Calculated properties

With r2SCAN+U, we obtain for NpMoO₄(OH)₂ (P1̄) an other spins edge below the valence band top of 1.07 eV and an other spins edge above the conduction band bottom of 0.65 eV.